When the (100) surface of LaPtBN in P4/nmm (5.7 Å film) is calculated with GGA-PBEsol, the surface energy is 1.77 J/m².

We ran MACE-MPA-0 (machine-learned potential) on Al1 Mo1 Rh2 (110) in P4/mmm, No. 123 (6.0 Å film) and found that its surface energy is 2.25 J/m².

We ran LDA on Ni1 P1 Sc1 (100) in Pnma, No. 62 (6.3 Å film) (remark: doubtful: it includes the strain energy of another functional's geometry) and found that its surface energy is 2.32 J/m².

We ran HISS on As1 Hg1 P1 (11-20) in P3m1, No. 156 (10.5 Å film) (remark: doubtful: it includes the strain energy of another functional's geometry) and found that its surface energy is 0.51 J/m².

We ran rev-vdW-DF2 on Al1 Pt1 Ru1 Zn1 (110) in F-43m, No. 216 (12.7 Å film) (remark: doubtful: it includes the strain energy of another functional's geometry) and found that its surface energy is 2.13 J/m².

When Cr1 Ir4 (001) in I4/m, No. 87 (3.8 Å film) is calculated with r²SCAN+rVV10 (remark: doubtful: it includes the strain energy of another functional's geometry), the surface energy is 3.24 J/m².

When Bi1 La1 O3 (010) in P2_1/c, No. 14 (9.5 Å film) is calculated with GGA-PBEsol, the surface energy is 0.27 J/m².

When Al4 Cu3 (11-20) in R3m, No. 160 (6.8 Å film) is calculated with LDA (remark: doubtful: it includes the strain energy of another functional's geometry), the surface energy is 1.34 J/m².